| Crystal | Symmetry | System | Functional | Result |
|---|---|---|---|---|
| AgNb | P4/mmm | -1.5% (001) biaxial strain | DFT (PBEsol) | ε_zz (z normal to the (001) plane) 1.663 % |
| WZr2Hf2C5 | R-3m | +1% (0001) biaxial strain | DFT (PBEsol) | average volume per atom 12.1 Å³/atom |